Simulation summary

- Mg2Ir5AlB2 in P4/mbm, Pt substituting for Ir (4-fold site), 1 in 20: HSE (remark: doubtful: it includes the strain energy of another functional's geometry) substitution energy -0.06 eV
- Mg2Cd3STe4 in Imm2, (100) surface, 4.5 Å film: HSE calculated smallest direct gap 3.252 eV
- InGa₅PAs₅ in P2, monoclinic, As-site Te (Te_As) (site 3 of 3), site fraction 1/10: HSE calculated widest gap near the Fermi level 1.008 eV, calculated gap between filled and empty levels 0.000 eV
- SrCuAs in P6₃/mmc, hexagonal: HSE calculated widest gap near the Fermi level 0.717 eV, calculated gap between filled and empty levels 0.717 eV